DFT-r2SCAN predicts that cubic ZrBaO3 in Pm-3m, #221 has a calculated band gap of 3.76 eV. As measured, ZrBaO3 (Pm-3m) has a band gap of 5.3 eV (cubic perovskite). DFT-PBE gives NiCo3Fe4 in Pmm2, #25 ((010) biaxial strain, ε = +2%) a calculated band gap of 0.00 eV. DFT-PBEsol gives PtRuW2 in Pmm2, #25 a calculated band gap of 0.00 eV. PBE0 predicts that Sc4In3YN8 in Pm has a calculated band gap of 2.77 eV. DFT (LDA) predicts that ZrHf5N6 in P2/m, #10 (+0.5% uniaxial deformation along [010]) has a calculated band gap of 0.00 eV. GW (G0W0@PBE) gives sellaite (MgF2) ((001) biaxial strain, ε = -1%) a calculated band gap of 11.48 eV. In the lab, unstrained MgF2 (P42/mnm) shows a band gap of 12.2 eV. DFT-PBE predicts that Bi2NdLa in R-3m, #166 ((0001) biaxial strain, ε = +1.5%) has a calculated band gap of 0.00 eV. DFT-PBE predicts that delta2-MoN (-1.5% uniaxial deformation along [1-100]) has a calculated band gap of 0.00 eV. Experiment gives unstrained MoN (phase not stated) a band gap of 0 eV (a metal, no gap). DFT-PBEsol gives wolframite-type MgWO4 in P2/c a calculated band gap of 3.31 eV. Measurements on MgWO4 (P2/c) find a band gap of 4.06 eV (wolframite, direct, optical absorption). HSE06@PBE gives Ga8PAs6Sb in Pmm2, #25 ((001) biaxial strain, ε = +1%) a calculated band gap of 0.98 eV. GW (G0W0@PBE) gives rhombohedral GeSe in R3m (remark: doubtful: the step to a band edge, which was taken from another method's bands, may not hold here) a calculated band gap of 0.22 eV. In the lab, GeSe (orthorhombic, Pnma) shows a band gap of 1.16 eV. DFT (LDA) gives MgNaAs in P4/nmm, #129 a calculated band gap of 0.90 eV. HSE06@PBE gives SnZrO4 in P-3m1, #164 ((0001) biaxial strain, ε = +0.75%) a calculated band gap of 3.45 eV. DFT-HSE06 gives PbGeSSe in Pmn21, #31 (shear strain of +1.5% between the [001] and [100] directions) a calculated band gap of 0.63 eV. DFT-PBEsol gives PdCo3 in P-3m1, #164 (uniaxially strained by +3% along [0001], zero transverse strain) a calculated band gap of 0.00 eV. HSE06@PBE gives HfZr4O10 in I4/m (+1.5% biaxial strain in the (001) plane, other dimensions held) a calculated band gap of 5.20 eV. DFT-PBEsol gives MgKP in P4/nmm, #129 ((110) biaxial strain, ε = -1.5%) a calculated band gap of 1.84 eV. DFT (LDA) gives ScRuGe in P-62m (-3.6% biaxial strain in the (0001) plane, other dimensions held) a calculated band gap of 0.00 eV. DFT-PBEsol gives NbTa in P21/m, #11 a calculated band gap of 0.00 eV. DFT-PBEsol gives spinel CdY2Se4 a calculated band gap of 0.49 eV. rVV10 predicts that MnNiS2 in Fd-3m (remark: doubtful) has a calculated band gap of 0.00 eV. DFT-PBEsol predicts that B3As2Sb in Imm2, #44 has a calculated band gap of 0.77 eV. GLLB-SC gives α-quartz SiO2 a calculated band gap of 9.79 eV. When it is measured, the band gap is 9.0 eV (quartz, approximate). HSEsol predicts that SnMgS2 in P4mm has a calculated band gap of 1.15 eV.